Task: estimate the HISS result for Ba on Hf's site next to F on O's site in monoclinic HfO2 in P21/c (on the O site with 3 Hf neighbours at a mean 2.08 Å, net spin 0 μB at charge +1 and 1 μB at charge 0) (remark: one charge is never the lowest (negative U); this method missed its lab check).
Answer: (0/+1) defect level above the top of the valence band 2.04 eV and (0/+1) defect level below the bottom of the conduction band 4.53 eV

Task: estimate the HSE06 result for Ge on Si's site next to Hf on Si's site in β-Si3N4 in P63/m (net spin 1 μB at charge -1 and 0 μB at charge -2, in a metastable form at charge -1) (remark: it has rearranged away from the named sites; one charge is never the lowest (negative U)).
Answer: (-2/-1) defect level above the top of the valence band 2.92 eV and (-2/-1) defect level below the bottom of the conduction band 2.84 eV

Q: What does HSE06 give for iridium on the yttrium site in rhombohedral YOF (remark: spin-orbit coupling matters here, and is left out; less sure for a partly filled d or f shell; the carriers may be the host's own; a charge may not be stable; the host's gap may be too narrow)?
A: The (+2/+3) defect level above the top of the valence band is 0.84 eV and the (+2/+3) defect level below the bottom of the conduction band is 5.80 eV.

Q: What does HSE06 give for a beryllium–beryllium defect pair (Be_Al–Be_Al) in AlAs (global-minimum configuration found for each charge state) (remark: not checked against measurements)?
A: The (-1/0) defect level above the top of the valence band is 0.33 eV, the shift per unit pressure of the (0/-1) defect level measured from the valence band edge, ET − EV is -48 meV/GPa and the pressure coefficient of EC − ε(0/-1) is 27 meV/GPa.

Q: What does r2SCAN with HSE06 band edges give for aluminum on the titanium site in cubic SrTiO3 (remark: the host's gap is unsure; the carriers probably lie mostly on the host's atoms; this method missed its lab check)?
A: The (-1/+1) defect level above the top of the valence band is 0.45 eV and the (-1/+1) defect level below the bottom of the conduction band is 2.88 eV.

Q: What does G0W0@r2SCAN + r2SCAN relaxation energies give for iodine on the arsenic site in ordered In0.25Al0.75As in P-43m (ordered alloy) (remark: a charge may not be stable; not converged with the cell's size; not checked against measurements)?
A: The (+1/+2) defect level above the top of the valence band is 1.76 eV and the (0/+1) defect level above the top of the valence band is 1.76 eV.

Task: estimate the HSE06 result for silver on the germanium site in rutile GeO2 in P4_2/mnm (total magnetic moment 2 μB for q = -1 and 1 μB for q = -2).
Answer: (-2/-1) defect level above the top of the valence band 3.05 eV and (-2/-1) defect level below the bottom of the conduction band 0.73 eV

Task: estimate the HSE06 result for Pd interstitial within a freestanding 2H-MoSe2 monolayer (remark: the same atoms are lower as another defect; such values missed their lab check).
Answer: (-1/0) defect level above the top of the valence band 1.61 eV, (-1/0) defect level below the bottom of the conduction band 0.37 eV and defect level ε(0/-1) with respect to the vacuum level -4.12 eV

Q: What does DD-r2SCAN give for a magnesium–titanium defect pair (Mg_Si–Ti_Si) in 4H-SiC (global-minimum configuration found for each charge state) (remark: not checked against measurements)?
A: The (-2/-1) defect level above the top of the valence band is 1.30 eV, the shift per unit pressure of the (-1/-2) defect level measured from the valence band edge, ET − EV is 2 meV/GPa and the pressure coefficient of EC − ε(-1/-2) is 1 meV/GPa.

Q: What does r2SCAN give for interstitial F in alpha-quartz SiO2 in P3221 (net spin 1 μB at charge 0 and 0 μB at charge -1) (remark: this method missed its lab check)?
A: The (-1/0) defect level above the top of the valence band is 1.30 eV and the (-1/0) defect level below the bottom of the conduction band is 5.30 eV.

Task: estimate the r2SCAN result for a single interstitial Ir atom in a-AlN (averaged over cells with only the lowest-energy site of each counted) (remark: not checked against measurements; a learned potential made the glass; charge or spin leaves the guest in some cells).
Answer: (+1/+2) defect level above the top of the valence band 0.20 eV

Q: What does DD-RSH-CAM give for iridium on the zinc site in ordered Mg0.25Zn0.75Se in P-43m (ordered alloy) (remark: spin-orbit coupling matters here, and is left out; less sure for a partly filled d or f shell)?
A: The (+1/+2) defect level above the top of the valence band is 0.43 eV, the (+1/+2) defect level below the bottom of the conduction band is 2.95 eV, the (0/+1) defect level above the top of the valence band is 0.95 eV, the (0/+1) defect level below the bottom of the conduction band is 2.42 eV, the (-1/0) defect level above the top of the valence band is 2.80 eV and the (-1/0) defect level below the bottom of the conduction band is 0.58 eV.